Simulation summary

r2SCAN+rVV10 run on rhombohedral GeSb₆S₁₀ in R-3m, at 1 GPa finished: change in volume = -2.491 %
r2SCAN+D3(BJ) run on trigonal TaZrSe₂Te₂ in P-3m1, at 1.5 GPa finished: change in volume = -3.952 %